Crystal  Functional  Remark  Reaction energy with each species adsorbed separately [eV]
CHNH* → CNH* + H* on Mo(321)  RPBE//rev-vdW-DF2  not checked against measurements  -0.39
cyclo[CH2CH2CH2CHCH]_ads → cyclo[CH2CH2CHCHCH]_ads + H_ads at the ruthenium (0001) surface  RPBE//rev-vdW-DF2  not checked against measurements  -0.15